DFT results

* triclinic Cd6S5Se (space group P1), As on the S site (As_S) (site 2 of 3), on 1 of 15 sublattice sites: PBEsol+D3(BJ) (remark: doubtful: the moment doesn't fit the electron count, so bands are partly filled on this k-mesh) net spin moment of the cell 0.895 μB, largest spin moment on one atom 0.168 μB